Calculated properties

At the MGGAC level, S substituting for As in In2AlN2As (P3m1) (1 in 4) shows a density of states N(E) averaged over approximately E_F ± 0.4 eV of 0.064 states/eV per atom.
According to DFT-r2SCAN, a (100) film of Zr3Ta2C5 (about 14 Å thick ({211} on the underlying cubic axes), with Cr for the outermost Ta) has a magnetization M of 0.17 μB/atom.
At the DFT-PBEsol level, Ga2Zn2Au5 (C2/m) shows a ΔH_f of -0.16 eV atom⁻¹.
According to DFT-HSE06, the (100) surface plane of AlIn2Sb3 (Pmmn) (5.0 Å slab) (remark: doubtful) has a work function of 4.49 eV.
At the SevenNet-0 (machine-learned potential) level, a phosphorus atom occupying a sulfur lattice site (site 1 of 2) in KS (P-62m) (1 out of 18) shows a ΔE_sub of 1.17 eV.
At the DFT-r2SCAN level, a silicon atom occupying a lithium lattice site (site 3 of 3) in TaLi7O6 (R3) (doped with 3.57% silicon) (remark: doubtful: two programs disagree under PBEsol) shows a maximum spin magnetic moment on a single atom of 0.360 Bohr magnetons.
According to HISS, the (001) surface plane of CrHfSi (Pnma) (11.7 Å slab) (remark: doubtful: it includes the strain energy of another functional's geometry) has an E_surf of 3.06 J/m².
According to PET-OMAD-S (machine-learned potential), Mo substituting for W in Zr3WN6 (Cmc21) (1 in 4) has a ΔE_sub of 0.29 eV.
At the HSE12 level, Al2ZnSe4 (P-42m) shows a computed maximum bandgap in the neighbourhood of the Fermi energy of 3.441 eV and a computed energy gap between occupied and unoccupied states of 3.441 eV. In the lab, Al2ZnSe4 (I-4) shows a band gap of 3.5 eV (single crystal, 298 K).
According to DFT-r2SCAN, a hafnium atom occupying a zirconium lattice site in hexagonal ZrP (1 out of 16) has a density of states N(E) averaged over approximately E_F ± 0.4 eV of 0.299 states/eV per atom.
At the DFT-PBEsol level, the neutral hydrogen interstitial in PtRu6 (C2/m) (supercell of 35 atoms, under ruthenium-rich conditions) shows a formation energy of -0.01 eV.
At the PET-OMAD-S (machine-learned potential) level, Al2Ga2B2AsP5 (C2) shows a Voigt–Reuss–Hill shear modulus of 53.82 GPa, a VRH-averaged elastic modulus E of 136.6 GPa, a max. Γ phonon freq. (computed cell) of 637.0 cm^-1, a mixing energy relative to GaAlBP3 and GaAlBAs3 in the Imm2 structure of 7.778 meV per atom, a Poisson's ratio ν_H in the Hill approximation of 0.269 and a calculated Vickers hardness (empirical relation) of 8.127 GPa.
At the optB88-vdW level, a neutral Cd-on-Hg antisite in Cd4HgZnSe6 (P3m1) (48-atom cell) shows a computed energy gap between occupied and unoccupied states of 0.163 eV.
According to DFT-r2SCAN, a germanium atom occupying a gallium lattice site in hexagonal GaYO3 (P63cm) (1 out of 6) has a length of lattice vector a of 6.075 Å, a c of 11.65 Å, a doped-site bond distance d_avg, averaged over the 5 nearest neighbours of 1.935 Å and a relative change in volume per atom of 0.939 %.
According to PET-OMAD-S (machine-learned potential), a neutral vacancy on the platinum sublattice (site 2 of 5) in Pt14RhW (P4/mmm) (vs. pure elements, 32 atoms/cell) has a formation energy of 0.83 eV.
According to DFT-PBEsol, CoPt2Pd (R-3m) (remark: without LO-TO splitting) has a top zone-centre optical mode of 265 cm^-1.
According to DFT-PBEsol, the (001) surface plane of orthorhombic perovskite HfBaS3 (6.9 Å slab) (remark: doubtful: the cells may differ in a second way, such as a distortion that only some of them made, so their differences needn't come from the stated change) has an E_surf of 0.59 J/m².
According to HSE03, NaCsPH (P3m1) has a computed maximum bandgap in the neighbourhood of the Fermi energy of 1.712 eV and a computed energy gap between occupied and unoccupied states of 1.712 eV.
According to HSE06+D3(BJ), a zirconium atom occupying a tantalum lattice site in 1T-TaS2 (P-3m1) (doped with 25% zirconium) has a density of states N(E) averaged over approximately E_F ± 0.4 eV of 0.314 states/eV per atom.
According to DFT-PBEsol, a neutral vacancy on the bismuth sublattice in Sc4GaC2Bi (P-6m2) (vs. pure elements, 32 atoms/cell) has a formation energy of 1.43 eV.
According to r2SCAN-L, Pt substituting for Pd (next to 2 Cu, 2 In and 8 Pd) in Pd6CuIn (P4/mmm) (1 in 24) (remark: doubtful: it includes the strain energy of another functional's geometry) has a ΔE_sub of -0.02 eV.
According to HISS, a neutral vacancy on the selenium sublattice (site 1 of 9) in Pt4HfSe9Te (P3m1) (45-atom supercell) has a density of states N(E) averaged over approximately E_F ± 0.4 eV of 0.139 states/eV per atom.
At the DFT-r2SCAN level, the (010) surface plane of Sn3Ge2Si (Cm) (8.6 Å thick hydrogen-passivated film) shows an ionization potential of 4.73 eV.
At the r2SCAN+rVV10 level, an arsenic atom occupying a sulfur lattice site (site 2 of 3) in Cd6S5Se (P1) (1 out of 15) shows a ΔE_sub of 2.59 eV.
At the DFT-r2SCAN level, a lead atom occupying a vanadium lattice site in L12 Pd3V (doped with 25% lead) (remark: not the ground state) shows a density of states N(E) averaged over approximately E_F ± 0.4 eV of 0.778 states/eV per atom, a spin polarization ratio near the Fermi energy of 52.20 %, a M_tot per cell of 4.714 Bohr magnetons and a maximum spin magnetic moment on a single atom of 1.789 Bohr magnetons.
According to DFT-r2SCAN, Sr2Zn4GeSi3 (P-4m2) has a cell volume per atom of 19.4 Å3/atom.
At the DFT-r2SCAN level, the (110) surface plane of Pt4Rh4Mo (I4/mmm) (11.5 Å slab) shows a density of states N(E) averaged over approximately E_F ± 0.2 eV of 0.987 states/eV per atom.
At the DFT-r2SCAN level, the (100) surface of BiF3 (Cmcm) (9.5 Å film) shows a computed smallest direct gap of 5.320 eV.
According to DFT (LDA), the (101) surface plane of Al6Ag (I4/mmm) (8.6 Å slab) (remark: doubtful: it includes the strain energy of another functional's geometry) has an E_surf of 1.21 J/m².
According to DFT-PBEsol, Pt3Cu2 (R-3m) has a density of states N(E) averaged over approximately E_F ± 0.4 eV of 0.835 states/eV per atom.
At the r2SCAN+D3(BJ) level, a two-dimensional crystal of VSe2H (R3m) (thickness of 3 layers) shows an ionization potential of 5.56 eV.
At the DFT-r2SCAN level, the (110) surface plane of La2AsTe (P4/mmm) (9.4 Å slab) (remark: doubtful) shows a work function of 2.88 eV.